Within DFT-PBEsol, VNbLi2F6 (#146) (remark: doubtful) is found to have an electron effective mass of 2.72 m_e. Within DFT-PBE, Al12P10SbAs (Amm2) is found to have an electron effective mass of 0.31 m_e. Within DFT-PBE, ordered ZnSe0.5Te0.5 (#156) is found to have an electron effective mass of 0.08 m_e. A 2D slab of CdCl2 (#166) (5 layers) was studied in r²SCAN+D3(BJ), where its electron effective mass equals 0.38 m_e. Within DFT-PBEsol, Cd2Zn2LaNaP4 (#6) is found to have an electron effective mass of 0.26 m_e. Within DFT-PBEsol, ZnMgHF3 (#63) is found to have an electron effective mass of 0.92 m_e. ordered Cs0.25Rb0.75H (#221) was studied in DFT-PBE, where its electron effective mass equals 0.48 m_e. Within AM05, Sc6Ga3YN10 (#6) is found to have an electron effective mass of 0.40 m_e. Within AM05, GaInS3 (#9) is found to have an electron effective mass of 0.22 m_e. PbZn2Cd2GeO8 (#25) was studied in DFT-r2SCAN, where its electron effective mass equals 0.18 m_e. Within PBE+D3(BJ), a 2D slab of CdTeMoO6 (#113) (2 layers) is found to have an electron effective mass of 1.11 m_e. HgCd4MgSe6 (#8) was studied in DFT-PBEsol, where its electron effective mass equals 0.06 m_e. Ga4TaNb3O16 (I-42m) was studied in DFT-PBEsol, where its electron effective mass equals 0.54 m_e. Within DFT-PBEsol, Y2TaNbO8 (C2) is found to have an electron effective mass of 3.00 m_e. Within DFT (LDA), a sheet of SnPtSe4 (C2/m) (2 layers) is found to have an electron effective mass of 0.50 m_e. In3Ga3AsP2Sb3 (Pm) was studied in mBJ, where its electron effective mass equals 0.08 m_e. Within DFT (LDA), a 2D slab of r-BN (3 layers) is found to have an electron effective mass of 0.49 m_e. Within DFT-PBE, InScO3 (#161) is found to have an electron effective mass of 0.40 m_e. ZrGeSi4N8 (#6) was studied in DFT-PBE, where its electron effective mass equals 0.76 m_e. Within mBJ, AlGa4InN6 (#143) is found to have an electron effective mass of 0.25 m_e. Within rev-vdW-DF2, AlGa3PAs2Sb (Cm) is found to have an electron effective mass of 0.07 m_e. Within DFT (LDA), Sr4HfZrTi2O12 (I4/mmm) is found to have an electron effective mass of 0.62 m_e. Within revTPSS, Yb4SO3 (#221) is found to have an electron effective mass of 0.39 m_e. Within rSCAN, SnCsI2Br perovskite (#123) is found to have an electron effective mass of 0.09 m_e. Sn4SiGe3O16 (#25) was studied in DFT-PBE, where its electron effective mass equals 0.20 m_e. ScLuLa2O6 (#156) was studied in DFT-PBE, where its electron effective mass equals 1.33 m_e. Cu3NbSe2S2 (Cmm2) was studied in DFT-PBEsol (remark: doubtful), where its electron effective mass equals 1.09 m_e. A 2D slab of 3R-MoS2 (#160) (1 layer) was studied in PBE+D3(BJ), where its electron effective mass equals 0.47 m_e. Within DFT-PBEsol, Zn3CdS2SeTe (Cm) is found to have an electron effective mass of 0.11 m_e. Within DFT-PBEsol, AlGaIn3PAs4 (#8) (remark: doubtful: the gap is so narrow that the bands may be inverted) is found to have an electron effective mass of 0.02 m_e. GeBi2Te4 (#160) was studied in DFT (LDA) (remark: doubtful), where its electron effective mass equals 0.12 m_e. Within DFT-PBEsol, Ga3AlIn8P12 (#1) is found to have an electron effective mass of 0.08 m_e.